Calculated properties

## diamond cubic silicon in Fd-3m, substitutional Se next to substitutional Sn, S = 1/2 center, net charge +1, symmetry ~C3v
HSE results
remark: probably depends on the cell's size
total spin population on the Se atoms: 0.03 electrons
total spin population on the Si atoms: 0.91 electrons
total spin population on the Sn atoms: 0.06 electrons